Computed values

r2SCAN predicts that SrTiP2O8 [C2/m, no. 12] (keeping the SrHfP2O8 lattice) has a mean distance to the closest neighbouring atom of 1.658 angstrom and a Ti-site bond length averaged over the 6 nearest neighbours of 1.963 angstrom. PBEsol gives Sn3As2SeS5 [P1] (+1% biaxial strain in the (010) plane, other dimensions held) a mean distance to the closest neighbouring atom of 2.461 angstrom, a shortest As nearest-neighbour distance of 2.277 angstrom and a longest As–X distance (X = first-shell neighbor) of 2.461 angstrom. r2SCAN predicts that AgAlSiS4 [I-4, no. 82] (+1% biaxial strain in (001), no Poisson relaxation) has a mean distance to the closest neighbouring atom of 2.218 angstrom, a shortest Si nearest-neighbour distance of 2.137 angstrom and a longest Si–X distance (X = first-shell neighbor) of 2.137 angstrom. PBEsol predicts that Sn6SSe4Te [P3m1, no. 156] (keeping the Ge6SSe4Te lattice) has a mean distance to the closest neighbouring atom of 2.791 angstrom and an average Sn-site bond length (first coordination sphere) of 2.799 angstrom. r2SCAN predicts that TaTiMo2 [C2/m] (on the lattice of TaWMo2) has a mean distance to the closest neighbouring atom of 2.751 angstrom and a Ti-site bond length averaged over the 8 nearest neighbours of 2.761 angstrom. HSE06 gives LaSc3InN5 [Imm2, no. 44] (keeping the YSc3InN5 lattice) a mean distance to the closest neighbouring atom of 2.219 angstrom and a La-site bond length averaged over the 6 nearest neighbours of 2.428 angstrom. r²SCAN+rVV10 predicts that ZrTi2S5Se [Cm, no. 8] (keeping the ZrSn2S5Se lattice) has a mean distance to the closest neighbouring atom of 2.473 angstrom and a Ti-site bond length averaged over the 6 nearest neighbours of 2.492 angstrom. r2SCAN gives CoBiSe [Pmn21] (on the lattice of CoBiTe) a mean distance to the closest neighbouring atom of 2.558 angstrom and a Se-site bond length averaged over the 3 nearest neighbours of 2.541 angstrom. PBEsol gives Ba3La [Pmm2, no. 25] (keeping the Ba3Sr lattice) a mean distance to the closest neighbouring atom of 4.225 angstrom and a La-site bond length averaged over the 12 nearest neighbours of 4.293 angstrom. r2SCAN predicts that Na2In2OSe3 [C2, no. 5] (keeping the Na2Ga2OSe3 lattice) has a mean distance to the closest neighbouring atom of 2.275 angstrom and an average In-site bond length (first coordination sphere) of 2.054 angstrom. PBEsol predicts that Ga7AlN5As3 [P3m1, no. 156] (-4.5% biaxial strain in (0001), no Poisson relaxation) has a mean distance to the closest neighbouring atom of 1.997 angstrom, a shortest Al nearest-neighbour distance of 1.972 angstrom and a longest Al–X distance (X = first-shell neighbor) of 1.974 angstrom. r2SCAN predicts that NiS2 (nickel disulfide) [Pa-3, no. 205] (keeping the AgS2 lattice) has a mean distance to the closest neighbouring atom of 2.284 angstrom and a Ni-site bond length averaged over the 6 nearest neighbours of 2.632 angstrom. r2SCAN gives BeHg2ZnTe4 [R3m, no. 160] (+2.4% biaxial strain in (10-10), no Poisson relaxation) a mean distance to the closest neighbouring atom of 2.679 angstrom, a shortest Te nearest-neighbour distance of 2.475 angstrom and a longest Te–X distance (X = first-shell neighbor) of 2.861 angstrom. r2SCAN gives CdZn5Te6 [P3m1] (on the lattice of MgZn5Te6) a mean distance to the closest neighbouring atom of 2.652 angstrom and a Cd-site bond length averaged over the 4 nearest neighbours of 2.781 angstrom. r2SCAN gives LiO8 [C2, no. 5] (remark: doubtful) a mean distance to the closest neighbouring atom of 1.318 angstrom, a shortest O nearest-neighbour distance of 1.206 angstrom and a longest O–X distance (X = first-shell neighbor) of 1.233 angstrom. r2SCAN gives Sr2CN2BrI [Cm, no. 8] (keeping the Ba2CN2BrI lattice) a mean distance to the closest neighbouring atom of 2.254 angstrom and a Sr-site bond length averaged over the 3 nearest neighbours of 2.728 angstrom.